As measured, Pt2La (Fd-3m) has a = 7.776 Å (C15). We ran GGA-PBEsol on C15 Pt2La in Fd-3m and found that its D_calc is 15.14 g/cm^3, its avg. NN distance rNN is 2.895 Å, its length of lattice vector a is 7.743 Å and its average La-site bond length (16 nearest neighbors) is 3.246 Å.

When YGa2AlAs4 in Pm is calculated with GGA-PBEsol, the D_calc is 4.556 g/cm^3, the avg. NN distance rNN is 2.483 Å, the length of lattice vector a is 6.746 Å, the b-axis length is 4.086 Å, the unit-cell edge length c is 7.339 Å and the angle between the a and c axes of the conventional cell is 90.64 deg.

Experimentally, ZrGeO4 (I41/a) has a = 4.87, c = 10.57 Å (scheelite type). We ran GGA-PBE on zirconium orthogermanate (ZrGeO4) in I4_1/a and found that its D_calc is 5.863 g/cm^3, its avg. NN distance rNN is 1.855 Å, its length of lattice vector a is 4.913 Å, its unit-cell edge length c is 10.70 Å and its average Zr-site bond length (8 nearest neighbors) is 2.224 Å.

We ran GGA-PBEsol on MoZr3N4 in Cmmm and found that its D_calc is 7.838 g/cm^3, its avg. NN distance rNN is 2.236 Å, its length of lattice vector a is 6.300 Å, its b-axis length is 8.976 Å, its unit-cell edge length c is 3.189 Å and its average Zr-site bond length (6 nearest neighbors) is 2.240 Å.

When TiZrSrBaO6 in Pmmm is calculated with r2SCAN meta-GGA, the D_calc is 5.672 g/cm^3, the avg. NN distance rNN is 2.169 Å, the length of lattice vector a is 4.090 Å, the b-axis length is 5.735 Å, the unit-cell edge length c is 5.741 Å and the average Zr-site bond length (6 nearest neighbors) is 2.077 Å.

We ran r2SCAN meta-GGA on Al4WTi in Amm2 and found that its D_calc is 6.161 g/cm^3, its avg. NN distance rNN is 2.674 Å, its length of lattice vector a is 4.034 Å, its b-axis length is 3.821 Å, its unit-cell edge length c is 11.88 Å and its average W-site bond length (12 nearest neighbors) is 2.783 Å.

We ran r2SCAN meta-GGA on ordered Si0.5Sn0.5 in Fm-3m and found that its D_calc is 5.502 g/cm^3, its avg. NN distance rNN is 2.808 Å, its length of lattice vector a is 5.617 Å and its minimum Sn–neighbor distance d_min is 2.808 Å.

When TaTi3Si8 in C222 is calculated with GGA-PBEsol, the D_calc is 5.443 g/cm^3, the avg. NN distance rNN is 2.528 Å, the length of lattice vector a is 8.214 Å, the b-axis length is 8.539 Å, the unit-cell edge length c is 4.778 Å and the average Ta-site bond length (10 nearest neighbors) is 2.686 Å.

When ordered ZnS0.25Se0.75 in P3m1 is calculated with r2SCAN meta-GGA, the D_calc is 5.017 g/cm^3, the avg. NN distance rNN is 2.406 Å, the length of lattice vector a is 3.951 Å, the unit-cell edge length c is 12.99 Å and the average Zn-site bond length (4 nearest neighbors) is 2.425 Å.

When InBiSeTe2 in R3m is calculated with rVV10, the D_calc is 6.723 g/cm^3, the avg. NN distance rNN is 3.022 Å, the length of lattice vector a is 4.336 Å, the unit-cell edge length c is 29.94 Å and the average Bi-site bond length (6 nearest neighbors) is 3.128 Å.

We ran GGA-PBEsol on HgNaAs3O6 in R3 and found that its D_calc is 4.390 g/cm^3, its avg. NN distance rNN is 1.849 Å, its length of lattice vector a is 9.764 Å, its unit-cell edge length c is 7.482 Å and its average Na-site bond length (9 nearest neighbors) is 2.967 Å.

We ran r2SCAN meta-GGA on InIrTh in P-62m and found that its D_calc is 13.14 g/cm^3, its avg. NN distance rNN is 2.903 Å, its length of lattice vector a is 7.644 Å, its unit-cell edge length c is 4.039 Å and its average In-site bond length (12 nearest neighbors) is 3.182 Å.

Experiment gives WP (Pnma) a density of 12.4 g/cm³. We ran GGA-PBE on tungsten monophosphide (WP) in Fm-3m and found that its D_calc is 11.65 g/cm^3, its avg. NN distance rNN is 2.483 Å, its length of lattice vector a is 4.966 Å and its minimum W–neighbor distance d_min is 2.483 Å.

When CdSiAsCl in P3m1 is calculated with rev-vdW-DF2, the D_calc is 4.067 g/cm^3, the avg. NN distance rNN is 2.534 Å, the length of lattice vector a is 4.162 Å, the unit-cell edge length c is 13.65 Å and the average distance from the As site to the atoms in its nearest-neighbour shell is 2.518 Å.

We ran GGA-PBE on calcium metaantimonate (CaSb2O6) in Fm-3m and found that its D_calc is 5.211 g/cm^3, its avg. NN distance rNN is 2.053 Å, its length of lattice vector a is 7.851 Å and its average Sb-site bond length (6 nearest neighbors) is 1.963 Å.

When Fe2PtNi in I4/mmm is calculated with GGA-PBEsol, the D_calc is 12.51 g/cm^3, the avg. NN distance rNN is 2.570 Å, the length of lattice vector a is 3.635 Å, the unit-cell edge length c is 7.345 Å and the average Pt-site bond length (12 nearest neighbors) is 2.579 Å.